Ru substituting for Al at the Σ5 (310)[001] symmetric tilt grain boundary in θ-CuAl2, 1.1 solute atoms per nm² by r²SCAN (remark: may include another fault beside the boundary) => minimum Ru-Al internuclear distance 2.53 angstrom, minimum Ru-Cu internuclear distance 2.63 angstrom, Q_Bader of solute Ru -3.13 e, solute-induced expansion normal to the boundary (relative to the clean boundary) -0.02 angstrom